{"formula": "Na4H8InBO8Cl2", "sg": "P-4m2", "xc": "evGW0@r2SCAN", "computed band gap [eV]": 7.26}
{"formula": "As₃SSc₈Te₄", "sg": "R-3m", "case": "neutral As-on-Sc antisite defect (next to 2 As, 1 S and 3 Te), 32-atom cell, from the pure elements", "xc": "PET-MAD-S 1.6 (machine-learned potential)", "ΔE_f [eV]": 3.29}
{"formula": "LaNi₂Zn₅ (010)", "sg": "Immm", "case": "7.2 Å film", "xc": "hybrid DFT (HSE06)", "computed band gap [eV]": 0.00}
{"formula": "Hf₂MoPtSi₂", "sg": "Pmc2₁", "case": "Sn substituting for Si (site 1 of 2), 1 in 8", "xc": "mBEEF", "remark": "doubtful: it includes the strain energy of another functional's geometry", "substitutional energy [eV]": 1.17}
{"formula": "Al₆As₅N", "sg": "P31m", "xc": "DFT (r2SCAN)", "CBM effective mass [m_0]": 0.17}
{"formula": "Sr2MgP2", "sg": "Cmc21", "xc": "DFT (r2SCAN)", "density ρ [g/cm3]": 3.222, "average nearest-neighbor distance ⟨d_NN⟩ [Å]": 2.769, "length of lattice vector a [Å]": 4.334, "b-axis length [Å]": 16.42, "lattice parameter c [Å]": 7.576, "average distance d_avg from P to the 2 nearest atoms [Å]": 2.650}
{"formula": "Ba₃Hf₂O₉Y", "sg": "P-3m1", "case": "neutral Hf vacancy, 30-atom cell, from the pure elements", "xc": "PET-OMAD-S (machine-learned potential)", "ΔE_f [eV]": 18.07}
{"formula": "C₃GeSi₃Sn", "sg": "P1", "case": "N substituting for C (site 6 of 6), 1 in 12", "xc": "PET-MAD-S 1.6 (machine-learned potential)", "substitutional energy [eV]": -0.38}
{"formula": "ordered W₀.₇₅Mo₀.₂₅Si₂", "sg": "P4/mmm", "xc": "rev-vdW-DF2", "D(E) averaged from about 0.4 eV below to about 0.4 eV above E_F [states/eV per atom]": 0.132}
{"formula": "FeMn₂", "sg": "C2/m", "xc": "SevenNet-0 (machine-learned potential)", "minimum optical phonon frequency ω_min at the Γ point (imaginary modes negative) [cm⁻¹]": 119.9}
{"formula": "CaIrO3", "sg": "R-3", "xc": "hybrid DFT (HSE06)", "highest spin moment of any atom [μB]": 0.531}
{"formula": "elemental ruthenium (11-20)", "sg": "R-3m", "case": "4.0 Å film", "xc": "DFT (PBEsol)", "workfunction [eV]": 4.49, "expt.": "Ru (hexagonal close packed, P63/mmc): work function = 4.71 eV"}
{"formula": "Ca6InO8", "sg": "Fm-3m", "case": "neutral O vacancy (5-fold site), 30-atom cell, from the pure elements", "xc": "hybrid DFT (HSE06)", "remark": "doubtful: it includes the strain energy of another functional's geometry", "ΔE_f [eV]": -0.69}
{"formula": "CHf₆N₅", "sg": "Cmmm", "xc": "PET-MAD-S 1.6 (machine-learned potential)", "remark": "without LO-TO splitting", "ω_max(Γ) [cm⁻¹]": 604}
{"formula": "AgAl₄Au₃La₂", "sg": "C222", "case": "Sn substituting for Al (site 2 of 3), 1 in 12", "xc": "PET-OMat-S (machine-learned potential)", "substitutional energy [eV]": 0.32}
{"formula": "C₂CuGa₃La₂Os₄", "sg": "I4mm", "xc": "PET-MAD-S 1.6 (machine-learned potential)", "VRH shear modulus G [GPa]": 81.56, "E_Hill [GPa]": 204.8, "maximum zone-centre phonon frequency ω_max of the modelled cell [cm⁻¹]": 647.6, "Poisson's ratio (Voigt–Reuss–Hill average)": 0.255, "longitudinal wave velocity of the polycrystalline aggregate [km/s]": 4.629, "isotropic aggregate V_S [km/s]": 2.653}